{"formula": "isolated Bi adatom on Pd(100)", "xc": "GGA-PBEsol", "nearest-neighbor Pd distance at the lowest-energy site [Å]": 2.66, "elevation above the unadsorbed surface's outermost atom at the energetically lowest site [Å]": 1.80, "Bader charge at the preferred adsorption site [e]": 0.58, "Hirshfeld spin moment (absolute value) of the adsorbed atom at its global-minimum adsorption site [μB]": 0.00}